Simulation summary

Compound; Symmetry; System; Theory; Result
ordered V3Si0.5Ge0.5; P-6m2; -; PBEsol; average DOS within approximately ±0.2 eV of the Fermi level 1.217 states/eV per atom
delta′-NbN; P63/mmc; started as P63/mmc (form 2); optB86b-vdW; "average DOS within approximately ±0.2 eV of the Fermi level 0.207 states/eV per atom; mean Fermi speed 4.330 10⁵ m/s; total energy with respect to the P63/mmc structure (form 1) -174.0 meV atom⁻¹"
Cr3GaB4; Pmmm; +1.2% biaxial strain in the (001) plane; PBE+rVV10L; "average DOS within approximately ±0.2 eV of the Fermi level 0.580 states/eV per atom; energy relative to the unstrained structure 3.797 meV atom⁻¹; mean in-plane stress σ_∥ (positive = tensile) 5.919 GPa"
ordered Hf0.75Zr0.25; Pmm2; at 1 GPa; PBE; "average DOS within approximately ±0.2 eV of the Fermi level 0.811 states/eV per atom; mean Fermi speed 3.313 10⁵ m/s"
VO2; Fm-3m; at 6 GPa; LDA; "average DOS within approximately ±0.2 eV of the Fermi level 0.643 states/eV per atom; mean Fermi speed 1.520 10⁵ m/s; spin polarization P close to the Fermi level 99.99 %; maximum local spin moment 0.977 Bohr magnetons"
Y2AlSi2; Immm; +1.5% uniaxial strain along [010]; PBEsol; "average DOS within approximately ±0.2 eV of the Fermi level 0.492 states/eV per atom; energy relative to the unstrained structure 1.151 meV atom⁻¹; stress along the uniaxial loading direction (positive for tension) 1.067 GPa"
Sn2CuAu; Pnnm; -; PBEsol; average DOS within approximately ±0.2 eV of the Fermi level 0.328 states/eV per atom
SnSi3C2Ge2; Cm; -; PBE; average DOS within approximately ±0.2 eV of the Fermi level 0.241 states/eV per atom